First-principles data

WAu9Sn2 in P1, middle pair; DFT (r2SCAN); minimum W–W separation: 4.047 angstrom